| Crystal | Symmetry | Case | Functional | Remark | Result |
|---|---|---|---|---|---|
| Tl2LiInCl6 | P-3m1 | at 4 GPa | PBE0 | - | computed energy gap 5.06 eV |
| ordered MgS0.5Se0.5 | Cm, no. 8 | - | MACE-MPA-0 (machine-learned potential) | - | volume 25.2 Å^3/atom |
| SnO | - | sheet | PBEsol | - | ionization potential (IP) 5.54 eV |
| montroydite (HgO) | Pnma, no. 62 | +1.5% [001]/[100] shear strain | PBE+D3(BJ) | - | ⟨dNN⟩ 2.066 Å; shortest Hg nearest-neighbour distance 2.064 Å; longest center-to-vertex distance in the Hg coordination polyhedron 2.074 Å |
| Sn6Ge5Si | Cm, no. 8 | - | PET-OMat-S (machine-learned potential) | - | compression modulus 45 GPa |
| ordered Hf0.75Ti0.25O2 | I-42m, no. 121 | at p = 4 GPa | PET-OMAD-S+D3(BJ) (machine-learned potential) | - | volume 10.3 Å^3/atom |
| ordered Ca0.5Sr0.5TiO3 | Amm2, no. 38 | - | PBE | - | ΔHf -3.15 eV per atom |
| Pb6S3SeTe2 | C2/m, no. 12 | - | rev-vdW-DF2 | - | volume 30.8 Å^3/atom |
| SnSeS | Imma | - | PBEsol | doubtful: the gap is so narrow that the bands may be inverted | CBM effective mass 0.36 m₀ |
| WNbAl10 | P312 | -3% uniaxial strain along [0001], other dimensions held | PBEsol | doubtful | density of states within about 0.4 eV of the Fermi energy 0.294 states/eV per atom |
| LiCu3Ru2S6 | C2/m | - | PBE | - | average Li-site bond length (6 nearest neighbors) 2.708 Å |
| Sn3GeO8 | C2/m | -1.5% uniaxial strain along [100] | PBE | - | a 9.297 Å; unit-cell parameter b 6.341 Å; c-axis lattice parameter 4.805 Å; density ρ 6.527 g/cm^3; ⟨dNN⟩ 1.988 Å; shortest Sn nearest-neighbour distance 2.048 Å |